Computed values

Calculations on a molecule of O₂ occupying an interstice of a low-density amorphous InGaZnO₄ network (mass density 4.75 g/cm³) (at a site beside a void where it rests at charge 0 as a triplet O2 molecule, with O bonded to no metal, and O bonded to Zn at 2.45 Å) with r²SCAN (remark: a learned potential made the glass; not checked against measurements, and a related check on crystals missed; one site in one model; in a larger cell the conduction band may take its electrons; includes a lasting rearrangement of the glass) yield a transition level below conduction band (0/-2) of 0.16 eV.